{"formula": "4H-carborundum", "case": "defect pair of vanadium replacing silicon and a silicon vacancy, 4H polytype, charge -2, spin 1/2, on the hexagonal site of Si and the quasi-cubic site of Si, about C1 symmetry, nucleus: V with 4 C at 1.77 to 2.08 Å, part of the defect, 4.38 Å from the atom with the most spin", "xc": "r2SCAN on HSE06 geometries", "remark": "the ground state is unsure", "spin density integrated over the atom's Voronoi cell [electrons]": -0.034}
{"formula": "beta-gallium sesquioxide", "case": "F_{O}-Li_{Ga} associate, charge +1, spin 1, on the Ga site with 4 O at a mean 1.84 Å and the O site with 3 Ga at a mean 1.91 Å, about Cs symmetry, nucleus: Ga with 4 O at 1.83 to 1.86 Å, 3.27 Å from the atom with the most spin", "xc": "HSE06", "spin density integrated over the atom's Voronoi cell [electrons]": -0.004, "site-projected net spin of s character (PAW sphere) [electrons]": -0.002, "p contribution to the site's PAW-sphere spin magnetisation [electrons]": -0.003, "Nd↑ − Nd↓ in the atom's PAW sphere [electrons]": 0.001}
{"formula": "hafnium zirconate", "sg": "Pc", "case": "Si_{Hf}-Ta_{Hf} associate, polar orthorhombic phase, Hf and Zr in alternate (001) planes, charge 0, spin 1/2, about C1 symmetry, nucleus: Hf with 7 O at 2.03 to 2.29 Å, 3.74 Å from the atom with the most spin", "xc": "PBEsol on HSE06 geometries", "remark": "this charge is never the stable one", "spin density integrated over the atom's Voronoi cell [electrons]": 0.010}
{"formula": "monoclinic hafnium(IV) oxide", "case": "Nb_{Hf}-Y_{Hf} associate, charge -1, spin 1/2, about C1 symmetry, nucleus: Nb with 7 O at 2.00 to 2.26 Å, part of the defect and with the most spin", "xc": "DD-PBE0 on HSE06 geometries", "spin density integrated over the atom's Voronoi cell [electrons]": 0.760}
{"formula": "rutile titanium(IV) oxide", "case": "Cr_{Ti}, charge +1, spin 1/2, about C1 symmetry, nucleus: Ti with 6 O at 1.90 to 2.01 Å, 2.94 Å from the atom with the most spin", "xc": "DD-PBE0 on HSE06 geometries", "spin density integrated over the atom's Voronoi cell [electrons]": 0.006}
{"formula": "α-Al2O3", "sg": "R-3c", "case": "Os on Al's site, charge +3, spin 1, about C1 symmetry, nucleus: Os with 6 O at 1.83 to 1.96 Å, part of the defect and with the most spin", "xc": "HSE06", "spin density integrated over the atom's Voronoi cell [electrons]": 1.310, "site-projected net spin of s character (PAW sphere) [electrons]": 0.070, "p contribution to the site's PAW-sphere spin magnetisation [electrons]": 0.011, "Nd↑ − Nd↓ in the atom's PAW sphere [electrons]": 1.344, "f-projected spin magnetization within the atom's PAW sphere [electrons]": -0.017}
{"formula": "β-trisilicon tetranitride", "case": "vanadium replacing silicon, charge -1, spin 1, about Cs symmetry, nucleus: Si with 4 N at 1.67 to 1.75 Å, 2.96 Å from the atom with the most spin, mean of 2 alike", "xc": "HSE06", "spin density integrated over the atom's Voronoi cell [electrons]": 0.008, "site-projected net spin of s character (PAW sphere) [electrons]": 0.002, "p contribution to the site's PAW-sphere spin magnetisation [electrons]": 0.004, "Nd↑ − Nd↓ in the atom's PAW sphere [electrons]": 0.001}
{"formula": "cubic yttrium sesquioxide", "sg": "Ia-3", "case": "Si_{Y}-Si_{Y} associate, charge +1, spin 1/2, on the Y site with 6 O at a mean 2.28 Å and the Y site with 6 O at a mean 2.28 Å, about C1 symmetry, nucleus: Y with 6 O at 2.25 to 2.81 Å, 3.82 Å from the atom with the most spin", "xc": "DD-PBE0 on HSE06 geometries", "remark": "this charge is never the stable one", "spin density integrated over the atom's Voronoi cell [electrons]": 0.210}
{"formula": "wurtzite aluminium nitride", "case": "Si_{Al}-Zr_{Al} associate, charge +1, spin 1/2, about C1 symmetry, nucleus: Al with 4 N at 1.86 to 1.95 Å, 3.27 Å from the atom with the most spin", "xc": "PBEsol on HSE06 geometries", "spin density integrated over the atom's Voronoi cell [electrons]": 0.014}
{"formula": "zinc-blende GaAs", "sg": "F-43m", "case": "As on Ga's site next to Te on As's site, charge 0, spin 1/2, about C3v symmetry, nucleus: As with 4 Ga at 2.45 to 2.46 Å, 6.15 Å from the atom with the most spin, mean of 6 alike", "xc": "r2SCAN on HSE06 geometries", "spin density integrated over the atom's Voronoi cell [electrons]": 0.006}
{"formula": "hexagonal lanthanum sesquioxide", "case": "Ge_{La}, charge 0, spin 1/2, about C3v symmetry, nucleus: La with 7 O at 2.38 to 2.76 Å, 5.22 Å from the atom with the most spin, mean of 3 alike", "xc": "DD-PBE0 on HSE06 geometries", "remark": "this charge is never the stable one", "spin density integrated over the atom's Voronoi cell [electrons]": 0.001}
{"formula": "diamond cubic elemental silicon", "case": "Pt_{Si}-Li_{i} associate, charge -1, spin 1, about Cs symmetry, nucleus: Si with 1 Pt at 2.35 Å, 3 Si at 2.35 to 2.40 Å and 1 Li at 2.69 Å, 2.35 Å from the atom with the most spin, mean of 2 alike", "xc": "HSE06", "remark": "the ground state is unsure; sensitive to the k-mesh", "spin density integrated over the atom's Voronoi cell [electrons]": 0.203, "site-projected net spin of s character (PAW sphere) [electrons]": 0.018, "p contribution to the site's PAW-sphere spin magnetisation [electrons]": 0.060, "Nd↑ − Nd↓ in the atom's PAW sphere [electrons]": 0.005}